First-principles data

Compound & Space group & Functional & Computed minimum direct band gap [eV] \\
\hline
Na2HgTe2 & I4/mmm & r²SCAN & 1.660 \\